DFT results

Hf2FeIr2CoGa2 in P-4m2 | DFT (LDA) (remark: doubtful) | density of states within about 0.4 eV of the Fermi energy: 0.505 states/eV per atom | spin polarization near the Fermi level: -5.97 %
MoTa₅N₆ in P6̄, phosphorus dopant on a nitrogen site (P_N), doped with 16.7% phosphorus | DFT-HSE06 | density of states within about 0.4 eV of the Fermi energy: 0.218 states/eV per atom
Zr₂Hf₂C₃ in P1̄, oxygen dopant on a carbon site (O_C) (next to 3 Hf and 3 Zr), 1/12 substitution | DFT-r2SCAN | ΔE_sub: -3.47 eV
Bi₄Hf₅ in I4/m, (001) slab, 3.8-Å-thick slab | DFT-PBEsol | calculated band gap Eg: 0.00 eV
PuTe (plutonium monotelluride) in Fm3̄m | DFT-HSE06 | net magnetization: 2.96 Bohr magnetons per atom
PtRh₃ in I4/mmm | r2SCAN+D3(BJ)-ATM | density of states within about 0.2 eV of the Fermi energy: 1.414 states/eV per atom | ⟨vF⟩: 4.428 10⁵ m/s
AlB₂P₂As in C2, (100) slab, 10.3-Å-thick slab | r2SCAN+SOC (remark: doubtful: it includes the strain energy of another functional's geometry) | surface energy γ: 1.29 J m⁻²
Ag₄ZrSc₅ in P4/mmm | DFT-r2SCAN | cell parameter a: 3.354 Å | c-axis lattice parameter: 18.40 Å | density: 5.998 g/cm³ | nearest-neighbor distance averaged over all atoms: 2.978 Å | average distance from Zr to its 12 nearest neighbors: 3.253 Å
Hg₃CdMgO₅ in Cm | optPBE-vdW | density of states within about 0.4 eV of the Fermi energy: 0.154 states/eV per atom
RhMnBaP₂ in I4̄m2, (100) slab, 5.9-Å-thick slab | HISS | density of states within about 0.2 eV of the Fermi energy: 0.180 states/eV per atom | spin polarization near the Fermi level: 4.99 % | maximum site-projected spin moment: 3.828 μB
CuBiSe2 in Pnma | r2SCAN+SOC (remark: doubtful: it includes the strain energy of another functional's geometry) | ΔEf: -0.26 eV per atom; vs experiment: CuBiSe2 (phase not stated): formation enthalpy -105.9 kJ/mol, or -0.2744 eV/atom (298 K, EMF)
Ru₃NbTaTi in P4mm, (110) slab, 6.5-Å-thick slab | r2SCAN+SOC (remark: doubtful: it includes the strain energy of another functional's geometry) | surface energy γ: 2.53 J m⁻²